- Au9Ti (C2/m): r²SCAN E_form -0.14 eV atom⁻¹
- AlRu2P (Cmcm): r²SCAN E_form -0.67 eV atom⁻¹
- In3Au3Ba (Pmmn): PBEsol E_form -0.51 eV atom⁻¹
- Zr5Te6 (P-3m1): SG4 (remark: doubtful: it includes the strain energy of another functional's geometry) E_form -0.96 eV atom⁻¹
- alpha-OsP4 (P21/c): r2SCAN+SOC (remark: doubtful: it includes the strain energy of another functional's geometry) E_form -0.44 eV atom⁻¹
- KHI2 (I4/mcm): AM05 E_form -0.81 eV atom⁻¹
- SnAg4La5 (P4/mmm): PBEsol E_form -0.34 eV atom⁻¹
- Ir2B3 (P63/mmc): vdW-DF2 (remark: doubtful: it includes the strain energy of another functional's geometry) E_form 0.05 eV atom⁻¹
- WNbTa4 (P4/mmm): MACE-MPA-0 (machine-learned potential) E_form -0.04 eV atom⁻¹
- CrVTaC2 (R3m): r²SCAN E_form -0.38 eV atom⁻¹
- Sc4As2PSe (P4/mmm): r²SCAN E_form -1.74 eV atom⁻¹
- Co5WTi6 (Immm): MACE-MPA-0 (machine-learned potential) E_form -0.33 eV atom⁻¹
- CrAsTe (Pca21): SCAN+rVV10 (remark: doubtful: it includes the strain energy of another functional's geometry) E_form -0.31 eV atom⁻¹
- TiWC2 (P31m): PBEsol E_form -0.01 eV atom⁻¹
- Al8Au4PtAg3 (P1): HSE06 E_form -0.37 eV atom⁻¹
- CdZn2Co6Si3 (Cmmm): SevenNet-0 (machine-learned potential) E_form -0.29 eV atom⁻¹
- MoCrAs4 (Cm): HSE06 E_form -0.06 eV atom⁻¹
- MoRh6Ga (P4/mmm): PBEsol E_form -0.33 eV atom⁻¹
- Ni3CuSr4Ge2Si2 (Fmm2): MACE-MPA-0 (machine-learned potential) E_form -0.43 eV atom⁻¹
- ZrBr2 (zirconium dibromide) (R-3): r2SCAN+D3(BJ) E_form -1.62 eV atom⁻¹ [observed: ZrBr2 (phase not stated): formation enthalpy -96.7 kcal/mol (298 K)]
- InNi2U2 (P4/mbm): r²SCAN (remark: doubtful) E_form -0.18 eV atom⁻¹
- Zr2TiVN4 (R3m): PBEsol E_form -1.67 eV atom⁻¹
- Al2ZnTi3 (P4/mmm): vdW-DF2 (remark: doubtful: it includes the strain energy of another functional's geometry) E_form -0.31 eV atom⁻¹
- Zr3Ti3CoSe2 (P-62m): r2SCAN+rVV10 E_form -0.83 eV atom⁻¹